Relaxed structures from a DFT study of a Ge dangling bond (backed by two Si and one Ge) near the interface of SiO2 on relaxed Si0.5Ge0.5(001)

They can include metastable forms and reference structures, such as a clean host or a free molecule. Learned potentials proposed many of the starting structures, and made any amorphous part.

A reaction's end (Ge47H5O73Si89, net moment 1 μB), relaxed in r2SCAN:
214
Lattice="11.1006 0 0 0 11.1006 0 0.0499 0.6202 30.3851" pbc="T T T"
O 5.933 9.388 0.065
O 10.464 5.54 0.16
O 11.011 0.345 0.343
Ge 6.742 1.283 0.501
Ge 1.692 7.247 0.506
O 3.764 10.925 0.47
Si 4.695 4.808 0.736
Si 1.033 1.452 0.79
Si 6.551 6.377 0.767
Si 9.954 10.283 0.824
Si 9.515 4.465 0.931
Si 5.818 8.527 1.472
Si 2.834 0.297 1.772
H 4.371 8.664 1.849
Ge 5.671 2.971 1.932
Si 2.849 5.687 1.937
Ge 0.137 8.575 1.934
Si 8.238 0.163 2.05
Ge 10.984 3.002 2.101
Si 8.179 5.704 2.321
Ge 4.17 1.593 3.284
Si 1.438 4.342 3.338
Si 6.949 9.724 3.267
Si 1.606 9.89 3.275
Ge 9.754 7.184 3.359
Ge 9.627 1.533 3.465
Ge 4.176 6.973 3.467
Si 6.988 4.172 3.566
Ge 5.551 11.169 4.643
Si 2.803 2.963 4.716
Ge 0.034 5.706 4.733
Si 2.859 8.513 4.744
Si 8.361 8.526 4.745
Ge 0.081 11.194 4.688
Si 8.364 2.893 4.927
Ge 5.572 5.569 4.868
Ge 1.448 1.537 6.105
Ge 1.452 7.108 6.125
Ge 7.021 7.079 6.134
Si 4.18 9.873 6.131
Si 9.736 9.868 6.121
Ge 6.947 1.445 6.157
Si 4.11 4.263 6.207
Si 9.746 4.332 6.172
Ge 5.56 2.898 7.55
Ge 0.058 2.954 7.525
Si 2.773 5.678 7.535
Si 8.36 5.673 7.539
Ge 0.026 8.506 7.53
Ge 5.596 8.513 7.508
Si 2.802 11.22 7.508
Si 8.365 11.196 7.526
Ge 4.141 1.508 8.941
Ge 9.721 1.531 8.897
Si 1.437 4.313 8.929
Si 6.992 4.294 8.906
Ge 4.163 7.093 8.888
Ge 9.706 7.084 8.927
Si 1.446 9.868 8.914
Si 7.002 9.857 8.914
Si 8.368 2.941 10.283
Si 2.803 2.959 10.302
Ge 11.107 5.649 10.307
Ge 5.566 5.668 10.277
Si 2.807 8.493 10.292
Si 8.329 8.498 10.294
Ge 0.037 11.23 10.31
Ge 5.595 11.217 10.314
Ge 1.451 1.573 11.711
Ge 7.013 1.563 11.7
Si 4.155 4.321 11.678
Si 9.699 4.286 11.699
Ge 1.441 7.055 11.674
Ge 6.963 7.089 11.683
Si 4.175 9.852 11.676
Si 9.689 9.858 11.653
Si 8.316 5.654 13.04
Ge 11.074 8.461 12.999
Si 2.847 11.243 13.041
Ge 0.032 2.984 13.128
Ge 5.606 3.03 13.067
Si 2.775 5.627 13.089
Ge 5.539 8.486 13.098
Si 8.372 11.224 13.067
Si 1.389 9.865 14.277
Ge 4.256 1.567 14.43
Ge 9.706 6.989 14.422
Si 7.024 9.833 14.424
Ge 9.701 1.56 14.484
Si 6.939 4.434 14.518
Ge 4.07 7.071 14.477
Si 1.452 4.306 14.576
Si 2.621 8.504 15.735
Si 8.319 3.024 15.811
Si 8.38 8.45 15.777
Ge 0.074 11.197 15.777
Ge 5.707 11.23 15.821
Si 2.824 2.854 15.901
Ge 0.052 5.73 15.976
Ge 5.511 5.823 15.966
Ge 3.741 10.241 16.869
Si 2 0.833 16.969
Si 10.183 9.393 16.965
Si 0.831 7.746 17.102
Si 7.121 1.558 17.157
Ge 9.813 4.149 17.336
Si 4.214 4.255 17.253
Si 6.94 7.308 17.268
H 10.8 3.079 17.822
O 8.353 0.907 18.061
O 7.625 6.194 18.228
O 6.35 8.446 18.312
H 3.923 9.864 18.331
Si 5.484 2.629 18.421
O 3.264 5.076 18.364
O 9.78 9.825 18.51
O 1.811 0.73 18.63
O 4.316 1.543 18.819
O 1.054 7.654 18.753
Si 8.792 5.459 19.064
Si 8.883 10.986 19.194
Si 2.872 1.543 19.548
O 0.859 5.186 19.528
O 2.208 2.998 19.604
Si 2.343 4.578 19.607
O 9.821 6.608 19.595
O 6.15 3.106 19.824
Si 0.319 6.685 19.823
Si 6.516 9.085 19.793
O 7.554 10.319 19.841
O 9.804 0.667 20.292
O 5.071 9.613 20.334
O 8.093 4.778 20.367
Si 6.656 4.219 20.864
O 5.53 5.381 20.914
O 7.031 7.965 20.865
O 3.129 1.019 21.037
O 2.95 4.987 21.039
O 3.845 7.415 21.087
O 0.653 7.128 21.335
Si 4.153 5.901 21.567
Si 4.273 8.901 21.562
Si 10.362 11.391 21.772
O 2.977 9.729 22.031
O 9.881 9.867 21.989
O 0.863 11.412 22.019
Si 2.46 11.26 22.216
O 6.83 3.495 22.285
Si 6.794 7.955 22.471
O 5.372 8.704 22.761
O 9.68 1.252 22.866
Si 0.498 6.884 22.921
O 6.802 6.447 23.034
O 4.156 5.804 23.182
O 10.977 5.438 23.279
O 7.956 8.698 23.265
Si 9.498 9.095 23.344
O 10.554 7.921 23.555
O 2.982 0.681 23.652
O 1.916 7.063 23.66
Si 6.471 3.067 23.795
O 5.053 2.306 23.866
Si 9.172 1.96 24.222
O 9.675 3.467 24.174
O 7.561 1.984 24.296
Si 3.174 6.34 24.357
Si 10.037 4.976 24.512
Si 7.103 5.924 24.542
O 9.568 10.018 24.631
Si 3.965 1.442 24.688
O 6.49 4.426 24.696
O 8.705 5.87 24.693
O 2.729 5.073 25.238
O 3.913 7.424 25.294
O 3.072 2.483 25.532
O 9.739 1.266 25.573
O 6.484 6.988 25.604
O 4.668 11.517 25.735
O 10.832 5.061 25.909
Si 10.129 10.828 25.866
O 0.64 10.661 25.984
Si 3.122 3.908 26.273
Si 5.15 7.596 26.326
O 5.229 9.159 26.761
O 4.55 4.182 26.972
Si 4.502 10.585 27.056
O 9.478 10.231 27.224
O 2.908 10.35 27.308
Si 1.416 10.932 27.382
O 2.075 3.875 27.475
Si 10.554 5.039 27.492
O 1.281 1.397 27.687
O 4.912 6.707 27.656
O 9.064 5.59 27.83
O 10.744 3.531 28.096
Si 5.112 5.166 28.124
O 0.536 6.044 28.171
Si 1.124 2.877 28.285
O 6.665 4.741 28.275
O 5.034 11.319 28.41
Si 10.164 9.69 28.585
O 0.645 10.119 28.558
O 10.186 8.096 28.776
Si 7.93 5.447 28.978
Si 0.15 7.026 29.4
H 2.744 9.273 29.372
O 4.376 5.002 29.558
H 7.626 2.42 29.728
O 7.384 6.835 29.659
O 1.587 2.844 29.825
O 9.362 10.346 29.811
Si 5.235 11.391 30.042
O 8.564 4.499 30.145
O 3.077 8.819 30.155

A reaction's end (Ge47H5O73Si89, net moment 1 μB), relaxed in r2SCAN:
214
Lattice="11.1006 0 0 0 11.1006 0 0.0499 0.6202 30.3851" pbc="T T T"
O 10.479 5.523 0.12
O 10.953 0.378 0.337
O 5.381 9.18 0.405
Ge 6.646 1.175 0.538
Ge 1.732 7.393 0.508
O 3.542 10.949 0.459
Si 4.702 4.797 0.713
Si 0.97 1.482 0.799
Si 6.628 6.304 0.761
Si 9.929 10.291 0.827
Si 9.545 4.456 0.908
Si 5.868 8.312 1.74
Si 2.707 0.322 1.829
Ge 5.62 2.941 1.929
Si 2.848 5.755 1.877
Ge 0.087 8.578 1.946
Si 8.235 0.179 2.061
Ge 10.988 3.042 2.116
Si 8.213 5.652 2.332
Ge 4.235 7.185 3.237
Ge 4.117 1.595 3.297
Si 1.463 4.393 3.32
Si 6.981 9.762 3.319
Si 1.522 9.906 3.308
Ge 9.715 7.192 3.381
Ge 9.606 1.584 3.47
Si 6.941 4.174 3.554
Ge 0.038 0.132 4.71
Si 2.782 2.997 4.721
Ge 0.034 5.728 4.726
Ge 5.515 5.684 4.745
Si 2.857 8.542 4.699
Ge 5.526 11.193 4.656
Si 8.355 8.532 4.793
Si 8.329 2.928 4.933
Ge 1.43 1.57 6.109
Si 4.116 4.339 6.148
Ge 1.465 7.135 6.099
Ge 6.983 7.084 6.127
Si 4.157 9.885 6.125
Si 9.727 9.893 6.145
Ge 6.934 1.467 6.163
Si 9.737 4.357 6.165
Ge 0.039 2.978 7.527
Ge 5.548 2.957 7.514
Si 2.767 5.701 7.52
Si 8.347 5.694 7.529
Ge 0.041 8.529 7.52
Ge 5.575 8.529 7.505
Si 2.79 11.245 7.501
Si 8.347 11.215 7.537
Ge 4.136 1.551 8.913
Ge 9.71 1.55 8.9
Si 1.429 4.339 8.918
Si 6.988 4.315 8.901
Ge 4.149 7.109 8.887
Ge 9.703 7.11 8.908
Si 1.446 9.89 8.916
Si 6.983 9.873 8.913
Si 2.794 2.982 10.291
Si 8.359 2.96 10.284
Ge 5.56 5.687 10.272
Ge 11.1 5.673 10.298
Si 2.802 8.512 10.293
Si 8.325 8.517 10.286
Ge 0.032 11.249 10.308
Ge 5.581 11.25 10.299
Si 9.685 9.874 11.649
Ge 1.451 1.591 11.705
Ge 7.007 1.578 11.699
Si 4.151 4.337 11.672
Si 9.697 4.305 11.693
Ge 1.435 7.072 11.672
Ge 6.964 7.103 11.677
Si 4.173 9.876 11.668
Si 8.314 5.668 13.038
Ge 11.071 8.479 12.997
Si 2.846 11.26 13.038
Ge 0.032 3 13.122
Ge 5.6 3.044 13.066
Si 2.772 5.641 13.085
Ge 5.541 8.504 13.088
Si 8.369 11.238 13.065
Si 1.39 9.881 14.276
Ge 4.258 1.577 14.432
Ge 9.709 7.002 14.417
Si 7.027 9.842 14.422
Ge 9.705 1.573 14.48
Si 6.937 4.444 14.518
Ge 4.073 7.085 14.469
Si 1.454 4.316 14.574
Si 2.624 8.517 15.729
Si 8.32 3.031 15.809
Si 8.387 8.461 15.775
Ge 0.08 11.213 15.781
Ge 5.713 11.236 15.822
Si 2.824 2.86 15.905
Ge 0.053 5.74 15.97
Ge 5.51 5.835 15.965
Ge 3.746 10.248 16.87
Si 2.007 0.839 16.984
Si 10.19 9.406 16.965
Si 0.835 7.755 17.096
Si 7.134 1.558 17.162
Ge 9.813 4.159 17.331
Si 4.217 4.258 17.252
Si 6.948 7.317 17.263
H 10.802 3.089 17.815
O 8.364 0.924 18.084
O 7.622 6.202 18.231
O 6.37 8.47 18.298
H 3.931 9.863 18.331
Si 5.493 2.63 18.414
O 3.261 5.066 18.368
O 9.798 9.842 18.512
O 1.826 0.729 18.647
O 1.062 7.653 18.745
O 4.322 1.554 18.83
Si 8.794 5.467 19.061
Si 8.908 11 19.21
O 0.856 5.184 19.525
Si 2.884 1.543 19.57
O 2.208 2.992 19.63
Si 2.339 4.573 19.61
O 9.825 6.617 19.586
O 6.182 3.099 19.808
Si 0.323 6.687 19.814
Si 6.542 9.092 19.785
O 7.583 10.321 19.857
O 9.837 0.669 20.312
O 5.098 9.615 20.334
O 8.105 4.784 20.37
O 7.053 7.95 20.836
Si 6.665 4.216 20.852
O 5.533 5.372 20.879
O 2.945 4.995 21.039
O 3.158 1.02 21.06
O 3.867 7.411 21.078
O 0.657 7.135 21.325
Si 4.167 5.894 21.549
Si 4.304 8.892 21.557
Si 10.405 11.399 21.793
O 3.009 9.716 22.031
O 9.917 9.879 22.012
O 0.907 11.41 22.049
Si 2.505 11.247 22.241
O 6.81 3.49 22.276
Si 6.828 7.928 22.443
O 5.409 8.679 22.75
O 9.741 1.272 22.889
Si 0.514 6.875 22.909
O 6.839 6.416 22.998
O 4.192 5.779 23.163
O 7.998 8.655 23.234
O 10.974 5.433 23.253
Si 9.527 9.087 23.352
O 1.94 7.012 23.639
O 10.605 7.932 23.57
O 3.058 0.62 23.686
Si 6.486 3.059 23.793
O 5.08 2.288 23.913
Si 9.205 1.962 24.244
O 7.594 1.991 24.269
O 9.732 3.463 24.251
Si 3.198 6.296 24.335
Si 10.076 4.988 24.524
Si 7.136 5.912 24.512
O 9.537 10.001 24.647
Si 4.013 1.4 24.739
O 6.518 4.422 24.689
O 8.733 5.867 24.691
O 2.781 5.027 25.227
O 3.926 7.394 25.267
O 3.078 2.434 25.55
O 9.712 1.247 25.603
O 6.513 6.992 25.559
O 4.743 11.527 25.826
O 10.899 5.143 25.9
Si 10.096 10.807 25.887
O 0.605 10.655 25.999
Si 3.161 3.865 26.272
Si 5.174 7.576 26.272
O 5.221 9.119 26.759
O 4.612 4.114 26.943
Si 4.487 10.538 27.104
O 9.44 10.205 27.238
O 2.885 10.383 27.227
Si 1.4 10.943 27.385
O 2.146 3.877 27.502
Si 10.63 5.099 27.487
O 4.953 6.647 27.598
O 1.288 1.417 27.675
O 9.125 5.611 27.825
O 10.798 3.581 28.07
Si 5.182 5.098 28.082
O 6.738 4.71 28.222
O 0.604 6.103 28.178
Si 1.154 2.89 28.287
O 5.006 11.129 28.542
Si 10.152 9.7 28.601
O 0.614 10.174 28.575
H 3.991 7.587 28.772
O 10.204 8.11 28.804
Si 7.99 5.416 28.956
O 3.609 8.309 29.3
Si 0.202 7.069 29.426
O 4.441 4.991 29.516
O 7.421 6.799 29.636
H 7.413 2.303 29.68
O 1.578 2.845 29.838
H 4.347 8.696 29.8
O 9.322 10.348 29.822
O 8.587 4.457 30.135
Si 5.057 11.278 30.183

A reaction's end (Ge47H5O73Si89, net moment 1 μB), relaxed in r2SCAN:
214
Lattice="11.1006 0 0 0 11.1006 0 0.0499 0.6202 30.3851" pbc="T T T"
O 10.438 5.53 0.099
O 2.757 8.506 0.08
O 10.963 0.353 0.349
Si 4.547 5.285 0.402
O 5.511 9.267 0.414
O 3.616 11.068 0.442
Ge 6.653 1.229 0.503
Ge 1.551 7.288 0.605
Si 0.98 1.466 0.802
Si 6.698 6.324 0.76
Si 9.897 10.303 0.836
Si 9.541 4.435 0.897
Si 5.898 8.338 1.703
Si 2.745 0.338 1.812
Ge 5.605 2.994 1.895
Si 2.795 5.727 1.947
Ge 0.013 8.59 2.005
Si 8.207 0.214 2.066
Ge 10.989 3.03 2.107
Si 8.238 5.634 2.336
Ge 4.233 7.216 3.199
Ge 4.136 1.623 3.287
Si 6.977 9.77 3.323
Si 1.532 9.918 3.29
Si 1.433 4.365 3.36
Ge 9.7 7.183 3.417
Ge 9.596 1.594 3.471
Si 6.916 4.194 3.541
Ge 0.041 0.142 4.702
Ge 5.526 0.098 4.665
Si 2.788 2.987 4.736
Ge 5.497 5.709 4.726
Si 2.851 8.552 4.691
Ge 0.023 5.728 4.759
Si 8.343 8.544 4.808
Si 8.309 2.939 4.927
Ge 1.424 1.569 6.116
Si 4.115 4.354 6.143
Ge 1.469 7.143 6.103
Ge 6.964 7.094 6.128
Si 4.144 9.893 6.127
Si 9.73 9.901 6.143
Ge 6.928 1.474 6.165
Si 9.715 4.358 6.176
Ge 0.029 2.979 7.531
Ge 5.543 2.968 7.514
Si 2.767 5.707 7.524
Si 8.329 5.703 7.533
Ge 0.04 8.535 7.522
Ge 5.564 8.537 7.51
Si 2.781 11.248 7.51
Si 8.347 11.222 7.537
Ge 4.13 1.56 8.913
Ge 9.705 1.553 8.906
Si 1.423 4.344 8.917
Si 6.979 4.321 8.907
Ge 4.144 7.115 8.895
Ge 9.695 7.117 8.907
Si 1.44 9.894 8.923
Si 6.978 9.88 8.912
Si 2.788 2.988 10.292
Si 8.353 2.964 10.287
Ge 5.553 5.692 10.279
Ge 11.092 5.678 10.297
Si 2.796 8.516 10.3
Si 8.319 8.523 10.287
Ge 0.026 11.252 10.315
Ge 5.577 11.258 10.298
Ge 1.447 1.596 11.707
Ge 7.001 1.582 11.702
Si 4.144 4.34 11.677
Si 9.692 4.308 11.694
Ge 1.429 7.075 11.675
Ge 6.96 7.108 11.679
Si 4.17 9.881 11.669
Si 9.679 9.877 11.653
Si 8.309 5.671 13.039
Ge 11.065 8.48 13
Si 2.842 11.264 13.039
Ge 0.027 3.004 13.123
Ge 5.595 3.048 13.069
Si 2.767 5.645 13.089
Ge 5.536 8.508 13.09
Si 8.363 11.241 13.068
Si 1.387 9.883 14.275
Ge 4.254 1.579 14.435
Ge 9.704 7.001 14.419
Si 7.022 9.842 14.425
Ge 9.7 1.575 14.481
Si 6.934 4.447 14.52
Ge 4.071 7.087 14.472
Si 1.45 4.317 14.577
Si 2.621 8.518 15.73
Si 8.317 3.034 15.812
Si 8.381 8.458 15.776
Ge 0.075 11.213 15.779
Ge 5.708 11.237 15.822
Si 2.821 2.863 15.907
Ge 0.048 5.739 15.973
Ge 5.507 5.836 15.969
Ge 3.742 10.249 16.872
Si 2.002 0.841 16.98
Si 10.186 9.403 16.96
Si 0.831 7.754 17.094
Si 7.13 1.557 17.159
Ge 9.813 4.157 17.336
Si 4.216 4.258 17.257
Si 6.95 7.311 17.272
H 10.805 3.086 17.813
O 8.363 0.918 18.073
O 7.625 6.193 18.237
O 6.375 8.461 18.31
H 3.929 9.867 18.333
Si 5.492 2.627 18.416
O 3.264 5.065 18.376
O 9.792 9.832 18.507
O 1.817 0.732 18.642
O 1.056 7.654 18.743
O 4.316 1.553 18.826
Si 8.795 5.459 19.072
Si 8.905 10.995 19.201
O 0.861 5.188 19.536
Si 2.878 1.541 19.565
O 2.205 2.992 19.633
Si 2.342 4.573 19.62
O 9.825 6.61 19.598
O 6.183 3.089 19.811
Si 0.325 6.69 19.82
Si 6.547 9.088 19.795
O 7.581 10.324 19.855
O 9.841 0.665 20.296
O 5.101 9.607 20.339
O 8.107 4.77 20.378
Si 6.668 4.199 20.863
O 5.539 5.357 20.893
O 7.066 7.956 20.853
O 3.151 1.007 21.05
O 2.952 4.986 21.05
O 3.879 7.399 21.082
O 0.664 7.153 21.325
Si 4.174 5.884 21.562
Si 4.308 8.882 21.561
Si 10.399 11.393 21.779
O 3.006 9.701 22.024
O 9.89 9.88 22.005
O 0.9 11.386 22.039
Si 2.499 11.231 22.229
O 6.808 3.461 22.282
Si 6.832 7.928 22.46
O 5.411 8.679 22.757
O 9.741 1.278 22.865
Si 0.52 6.89 22.908
O 6.841 6.413 23.007
O 10.962 5.454 23.238
O 4.197 5.775 23.175
O 7.999 8.652 23.263
Si 9.526 9.095 23.357
O 1.944 7.006 23.642
O 10.621 7.955 23.574
O 3.051 0.61 23.67
Si 6.494 3.042 23.806
O 5.09 2.265 23.938
Si 9.216 1.97 24.221
O 9.704 3.482 24.197
O 7.605 1.971 24.281
Si 3.202 6.293 24.347
Si 10.067 4.997 24.505
Si 7.134 5.912 24.526
O 9.553 10.023 24.645
Si 3.997 1.382 24.735
O 6.534 4.411 24.689
O 8.733 5.882 24.704
O 2.788 5.019 25.233
O 3.92 7.394 25.278
O 3.05 2.419 25.527
O 9.777 1.277 25.572
O 6.5 6.984 25.567
O 4.687 11.486 25.825
O 10.905 5.109 25.876
Si 10.127 10.834 25.874
O 0.634 10.64 26.003
Si 3.17 3.844 26.261
Si 5.157 7.54 26.311
O 5.215 9.088 26.797
O 4.636 4.047 26.91
Si 4.493 10.509 27.12
O 9.46 10.269 27.237
O 2.892 10.314 27.324
Si 1.416 10.925 27.393
O 2.165 3.863 27.503
Si 10.636 5.064 27.462
O 4.935 6.582 27.593
O 1.323 1.396 27.682
O 9.142 5.585 27.812
O 10.812 3.549 28.045
Si 5.193 5.044 28.052
O 6.766 4.696 28.176
O 0.597 6.08 28.161
Si 1.173 2.876 28.282
O 5.029 11.145 28.526
Si 10.143 9.709 28.591
O 0.619 10.163 28.59
O 10.18 8.11 28.729
Si 7.998 5.396 28.938
Si 0.144 7.054 29.378
O 4.508 4.837 29.505
O 7.467 6.787 29.628
H 7.495 2.341 29.688
O 1.565 2.837 29.839
H 2.382 9.69 29.809
O 9.322 10.33 29.828
O 8.591 4.436 30.123
H 4.213 7.192 30.095
Si 5.106 11.303 30.163

A reaction's end (Ge47H5O73Si89, net moment 1 μB), relaxed in r2SCAN:
214
Lattice="11.1006 0 0 0 11.1006 0 0.0499 0.6202 30.3851" pbc="T T T"
O 10.474 5.526 0.118
O 10.953 0.377 0.337
O 5.382 9.181 0.405
Ge 6.644 1.177 0.539
Ge 1.732 7.394 0.504
O 3.541 10.948 0.458
Si 4.701 4.798 0.712
Si 0.971 1.48 0.799
Si 6.628 6.305 0.76
Si 9.928 10.29 0.826
Si 9.544 4.457 0.908
Si 5.867 8.312 1.741
Si 2.707 0.32 1.83
Ge 5.618 2.942 1.929
Si 2.847 5.756 1.875
Ge 0.086 8.576 1.944
Si 8.234 0.179 2.06
Ge 10.989 3.043 2.115
Si 8.212 5.651 2.332
Ge 4.233 7.187 3.236
Ge 4.115 1.595 3.298
Si 1.462 4.394 3.319
Si 6.98 9.763 3.318
Si 1.519 9.905 3.308
Ge 9.713 7.192 3.381
Ge 9.604 1.584 3.469
Si 6.938 4.174 3.554
Ge 0.036 0.132 4.71
Si 2.78 2.997 4.721
Ge 0.032 5.728 4.726
Ge 5.512 5.684 4.745
Si 2.854 8.542 4.699
Ge 5.524 11.193 4.656
Si 8.353 8.532 4.793
Si 8.327 2.928 4.932
Ge 1.427 1.57 6.109
Si 4.113 4.339 6.148
Ge 1.462 7.135 6.1
Ge 6.98 7.084 6.127
Si 4.155 9.886 6.125
Si 9.724 9.894 6.144
Ge 6.932 1.467 6.162
Si 9.734 4.358 6.164
Ge 0.036 2.978 7.527
Ge 5.545 2.957 7.514
Si 2.764 5.701 7.52
Si 8.344 5.694 7.529
Ge 0.038 8.529 7.52
Ge 5.572 8.529 7.505
Si 2.787 11.245 7.501
Si 8.344 11.215 7.537
Ge 4.134 1.551 8.913
Ge 9.707 1.551 8.9
Si 1.427 4.339 8.918
Si 6.985 4.315 8.901
Ge 4.146 7.11 8.887
Ge 9.7 7.11 8.908
Si 1.443 9.89 8.916
Si 6.98 9.873 8.913
Si 2.792 2.982 10.291
Si 8.356 2.96 10.283
Ge 5.557 5.687 10.272
Ge 11.097 5.673 10.298
Si 2.8 8.512 10.293
Si 8.322 8.518 10.286
Ge 0.029 11.249 10.308
Ge 5.579 11.25 10.299
Si 9.683 9.874 11.649
Ge 1.449 1.592 11.705
Ge 7.004 1.579 11.699
Si 4.149 4.337 11.672
Si 9.695 4.305 11.693
Ge 1.433 7.073 11.672
Ge 6.961 7.104 11.677
Si 4.171 9.876 11.668
Si 8.312 5.669 13.038
Ge 11.069 8.48 12.997
Si 2.844 11.26 13.038
Ge 0.03 3.001 13.122
Ge 5.599 3.045 13.066
Si 2.77 5.642 13.085
Ge 5.539 8.504 13.088
Si 8.367 11.239 13.065
Si 1.389 9.882 14.276
Ge 4.257 1.577 14.433
Ge 9.707 7.001 14.417
Si 7.025 9.842 14.422
Ge 9.704 1.573 14.481
Si 6.936 4.444 14.518
Ge 4.072 7.085 14.469
Si 1.453 4.316 14.574
Si 2.623 8.517 15.729
Si 8.319 3.031 15.81
Si 8.386 8.461 15.774
Ge 0.079 11.213 15.781
Ge 5.712 11.236 15.822
Si 2.823 2.86 15.905
Ge 0.052 5.74 15.97
Ge 5.509 5.835 15.965
Ge 3.746 10.248 16.871
Si 2.006 0.839 16.984
Si 10.19 9.405 16.964
Si 0.835 7.754 17.096
Si 7.134 1.557 17.162
Ge 9.814 4.159 17.331
Si 4.217 4.257 17.252
Si 6.948 7.317 17.264
H 10.803 3.09 17.815
O 8.365 0.923 18.083
O 7.623 6.201 18.231
O 6.371 8.469 18.3
H 3.932 9.863 18.331
Si 5.493 2.629 18.415
O 3.262 5.065 18.369
O 9.797 9.839 18.512
O 1.826 0.729 18.647
O 1.062 7.653 18.745
O 4.322 1.552 18.831
Si 8.795 5.466 19.062
Si 8.909 10.998 19.209
O 0.857 5.184 19.526
Si 2.884 1.542 19.57
O 2.209 2.992 19.631
Si 2.341 4.573 19.611
O 9.826 6.616 19.588
O 6.182 3.097 19.809
Si 0.325 6.687 19.815
Si 6.543 9.092 19.787
O 7.583 10.322 19.858
O 9.84 0.667 20.31
O 5.099 9.614 20.336
O 8.106 4.782 20.369
O 7.055 7.951 20.839
Si 6.668 4.214 20.854
O 5.535 5.37 20.882
O 2.947 4.994 21.04
O 3.158 1.019 21.059
O 3.87 7.41 21.081
O 0.659 7.136 21.326
Si 4.169 5.893 21.551
Si 4.306 8.891 21.56
Si 10.406 11.397 21.791
O 3.011 9.715 22.034
O 9.916 9.877 22.009
O 0.907 11.407 22.051
Si 2.506 11.247 22.242
O 6.815 3.488 22.277
Si 6.83 7.928 22.445
O 5.411 8.679 22.752
O 9.739 1.269 22.885
Si 0.519 6.878 22.91
O 6.841 6.416 23
O 4.193 5.776 23.165
O 8 8.655 23.238
O 10.982 5.435 23.257
Si 9.529 9.088 23.352
O 1.945 7.018 23.638
O 10.608 7.933 23.571
O 3.059 0.622 23.686
Si 6.49 3.058 23.794
O 5.083 2.288 23.913
Si 9.207 1.962 24.239
O 9.73 3.464 24.237
O 7.596 1.988 24.271
Si 3.2 6.297 24.336
Si 10.079 4.987 24.523
Si 7.141 5.912 24.514
O 9.542 10.006 24.644
Si 4.014 1.402 24.739
O 6.524 4.421 24.69
O 8.738 5.868 24.69
O 2.777 5.03 25.228
O 3.931 7.392 25.268
O 3.079 2.438 25.547
O 9.722 1.251 25.598
O 6.518 6.99 25.561
O 4.742 11.529 25.827
O 10.898 5.13 25.902
Si 10.102 10.811 25.885
O 0.61 10.654 25.999
Si 3.16 3.869 26.272
Si 5.179 7.576 26.273
O 5.225 9.12 26.757
O 4.612 4.12 26.94
Si 4.489 10.538 27.103
O 9.443 10.211 27.236
O 2.888 10.379 27.228
Si 1.404 10.941 27.385
O 2.147 3.876 27.503
Si 10.629 5.092 27.489
O 4.958 6.65 27.601
O 1.294 1.415 27.674
O 9.124 5.605 27.825
O 10.8 3.576 28.075
Si 5.182 5.1 28.082
O 6.737 4.707 28.225
O 0.603 6.099 28.178
Si 1.158 2.888 28.288
O 5.007 11.129 28.542
Si 10.154 9.701 28.599
O 0.616 10.174 28.575
H 3.993 7.59 28.77
O 10.206 8.11 28.797
Si 7.99 5.413 28.958
O 3.611 8.314 29.297
Si 0.201 7.068 29.424
O 4.439 4.993 29.515
O 7.422 6.797 29.636
H 7.409 2.309 29.681
O 1.582 2.841 29.839
H 4.349 8.699 29.797
O 9.323 10.346 29.82
O 8.587 4.454 30.137
Si 5.056 11.279 30.183
